H-terminated Si(111) with 7.8 H per nm² replaced by F, one impact of a neutral 25 eV Ar atom, normal incidence, b(F) = 1.72 Å and b(Si) = 1.72 Å, with F 1.6 Å above the top and Si at it, Ts = 0 K / r2SCAN molecular dynamics (remark: not checked against measurements; the slab is thin for this impact; one trajectory, not a mean) / number of the slab's bonds left broken between the atoms that remain, after relaxing 7 / number of new bonds in the slab between the atoms that remain, after relaxing 8
WSe₂ monolayer, one impact of a neutral 25 eV Ar atom, normal incidence, impact parameter 1.12 Å to a topmost Se and 1.16 Å to W at 1.7 Å below the top, T = 0 K / PBEsol molecular dynamics (remark: not checked against measurements; one trajectory, not a mean) / N_broken (slab bonds, final) 0.00